DFT results

When the barium phosphide Ba3P14 (No. 6) is calculated with hybrid DFT (HSE06), the calculated E_g (direct) is 1.36 eV. We ran hybrid DFT (HSE06) on the cesium potassium selenide CsKSe (No. 216) and found that its calculated E_gap is 2.72 eV. When NaBa2ScO6 (No. 5) is calculated with DFT (r2SCAN), the cell volume per atom is 14.7 Å³ per atom. We ran r2SCANh on ordered Mg0.5Hg0.5O (No. 166) and found that its calculated E_g (direct) is 3.60 eV, its density is 8.06 g/cc and its energy relative to the most stable decomposition products is 8 meV per atom. When the chromium manganese carbide CrMn5C2 (No. 31) is calculated with DFT-PBE, the largest atom-resolved magnetic moment is 1.02 μB, the magnetic polarization J is 0.00 T, the magnitude of the spin polarization at the Fermi level is 0.0 % and the magnetic energy difference ΔE = E_other − E_FM (lowest-energy other order) is -9 meV per magnetic atom. When ZnLi2B2O5 (No. 1) is calculated with hybrid DFT (HSE06), the cell volume per atom is 9.8 Å³ per atom. We ran DFT (r2SCAN) on the gadolinium rhodium silicide GdRhSi3 (No. 107) and found that its largest atom-resolved magnetic moment is 7.05 μB, its magnetic polarization J is 0.00 T, its magnitude of the spin polarization at the Fermi level is 0.0 % and its magnetic energy difference ΔE = E_other − E_FM (lowest-energy other order) is -7 meV per magnetic atom. When intermetallic ThCo2Ni3 (No. 191) is calculated with DFT (r2SCAN), the calculated E_gap is 0.00 eV.